DFT results

compound & symmetry & system & theory & remark & R at 589 nm [%] & n(589 nm) & optical extinction coefficient at a wavelength of 193 nm \\
\hline
BaAu2AlGa & Pmm2, No. 25 & superlattice with 1/1 periodicity & PBEsol & doubtful: two programs disagree under PBEsol & 69.37 & 2.030 & 1.725 \\